Simulation summary

Q: What does HSE06 ΔSCF on r2SCAN+rVV10 geometries give for a surface Hf atom (bonded to 6 O, and to Cl of the adsorbate; 1.9 Å below the adsorbate-free surface's top heavy atom; one of 2 alike) beside reacted Si2Cl6 (split into Cl4Si2 (on O) and 2 × Cl (on Hf)) on hydroxylated (-111) surface of monoclinic HfO2 (2.3 terminal OH/nm², 2.3 bridging OH/nm², 2.3 H2O/nm²) (adsorbed at an areal density of 0.76/nm²) (remark: its lab check passed, but had no case like this; its calibration, in a metal, may not carry over; other products may be lower; less sure for a transition metal in a compound)?
A: The binding energy Eb of the hafnium 4f7/2 level with respect to the vacuum level of the surface without adsorbates (calibrated to one measured line) is 20.92 eV.